Formula, Space group, System, Functional, Remark, Result, measured
Tl₂PtI₆, "P4/mnc, no. 128", -, r2SCAN+rVV10, -, formation energy -0.45 eV/atom, -
BeMoN₂, "P6₃mc, no. 186", -, the RPA on the volume (on PBEsol's orbitals), -, volume by the RPA 8.81 Å³ per atom, -
NaV₂F₆, "P312, no. 149", -, r2SCAN+U, -, volume 11.9 Å³/atom, -
RbBeAuS2, Cccm, -, r2SCAN, -, formation energy -0.99 eV/atom, -
Cs₄AgHgO₄, "C2/m, no. 12", -, r2SCAN, -, net magnetic moment 0.00 μB/atom, -
PmLuO₃, "R3c, no. 161", -, r2SCAN, -, density 8.31 g/cm³; energy above competing phases 32 meV/atom, -
NiMnCrO₄, "Imma, no. 74", -, r2SCAN+U, -, formation energy -1.86 eV/atom, -
BaIn₂P₂, "P6₃/mmc, no. 194", -, HSE06, -, theoretical band gap 0.71 eV, -
KCuF₄, "Cmcm, no. 63", -, r2SCAN, -, theoretical least direct gap 1.17 eV, -
Fe2TiO4, Imma, -, r2SCAN+U, -, net magnetic moment 0.00 μB/atom, "Fe2TiO4 (ulvöspinel, Fd-3m): saturation moment per atom 0.029 μB (in a saturating field, approximate; weak net moment of a nominal antiferromagnet)"
Cd₂SnS₄, "Imma, no. 74", compare: mixture, PBE, -, volume in PBE 23.97 Å³ per atom; formation energy in PBE -0.490 eV per atom, -
AcPaO₄, "I4₁/amd, no. 141", -, r2SCAN, -, volume 14.8 Å³/atom, -
IrOsO₄, "I4₁md, no. 109", -, r2SCAN, the magnetic order is undecided, net magnetic moment 0.00 μB/atom, -
NaEuO₂, "I4₁/amd, no. 141", -, r2SCAN, -, density 5.96 g/cm³; cohesive energy 4.80 eV/atom, -
BaGa₂, "Imma, no. 74", -, r2SCAN, -, bulk modulus 38 GPa, -
Pb₄BiO₄(PO₄), "P1̄, no. 2", -, HSE06+D3, -, theoretical band gap 3.51 eV, -
Ra₂BaPtPo₂, "P3̄m1, no. 164", -, the RPA on the volume (on PBEsol's orbitals), -, volume by the RPA 42.60 Å³ per atom, -
BaV₂H₅O, "I4₁md, no. 109", -, r2SCAN, -, volume 11.2 Å³/atom, -
MnBr2, P42/nmc, -, r2SCAN+U+rVV10, -, net magnetic moment 0.00 μB/atom, -
dolomite-type SrMg(CO₃)₂, -, -, AFQMC on cohesion (with the RPA's size correction), -, cohesive energy by AFQMC 5.83 eV per atom; share of the cohesive energy that comes from correlation 33 %, -
PbYCl₅, "Cc, no. 9", -, r2SCAN+rVV10, -, formation energy -2.16 eV/atom, -
CaPt₃Ge, "P4mm, no. 99", -, r2SCAN, -, volume 18.5 Å³/atom, -
Si5As2P2H8, C2, -, HSE06, -, theoretical band gap 1.94 eV, -
Bi₂MgTe₄, "R3̄m, no. 166", -, HSE06 with spin-orbit coupling, -, theoretical band gap 0.28 eV, -
Ca₄Pd₃Pt₃Be₂, "R3̄m, no. 166", -, r2SCAN, -, theoretical band gap 0.00 eV, -
HgCdTe2, Pmn21, -, r2SCAN+rVV10, -, bulk modulus 29 GPa, -
double perovskite Rb₂LiYBr₆, -, -, r2SCAN+rVV10, -, volume 32.0 Å³/atom, -
P₂O₂F₄, "P1, no. 1", -, r2SCAN+D4, -, volume 15.0 Å³/atom, -
Cs₃Co₄Se₄Cl₂, "I4/mmm, no. 139", "double counting: following, kelvin: 600", "PBEsol+DMFT at 600 K, paramagnetic", -, paramagnet's gap by DMFT 0.0 eV; paramagnet's largest lasting local moment along one axis by DMFT 2.1 μB; largest instantaneous local moment along one axis by DMFT 2.28 μB, -
KLaGeS₄, "P2₁, no. 4", -, r2SCAN, -, density 3.31 g/cm³; energy above competing phases -34 meV/atom; cohesive energy 4.43 eV/atom, -
K2Na13Bi5, I4/mmm, -, r2SCAN+rVV10, -, density 4.19 g/cm³; energy above competing phases 7 meV/atom; cohesive energy 1.97 eV/atom, -
Ag₄SO₄, "I4̄2m, no. 121", -, r2SCAN, -, volume 15.4 Å³/atom, -